First-principles data

Task: estimate the HISS result for the NaAg2AsO4(100) surface [I-42m, no. 121] (12.3 Å thick film).
Answer: theoretical energy gap 2.66 eV

Q: What does HSE06 give for the SrCoRuGe2(100) surface [I-4m2, no. 119] (8.2 Å thick film)?
A: The theoretical energy gap is 0.36 eV.